{"formula": "Ge₂PdRu", "sg": "P2₁", "xc": "r²SCAN", "remark": "doubtful: it includes the strain energy of another functional's geometry", "formation enthalpy [eV atom⁻¹]": -0.28}